First-principles data

crystal; case; functional; remark; ΔE_B(O 1s, initial state) with respect to the pristine-film O average [eV]; initial-state ΔBE(O 1s) vs. the same atom without the defect [eV]
amorphous InGaZnO4 of low density (4.75 g/cm³); "O atom (bonded to 2 Ga and 1 Zn; 3.44 Å from the defect) at interstitial H (charge -1; as H on metal; nearest metals In at 1.7 Å, Zn at 3.2 Å, Ga at 3.4 Å, Ga at 3.7 Å and Zn at 3.8 Å)"; r2SCAN; "not checked against measurements; a learned potential made the glass; usually not the lowest form at this charge; without the cell's charged background, about 0.2 eV higher per unit of positive charge; with the core hole its sign may differ"; -0.03; -0.21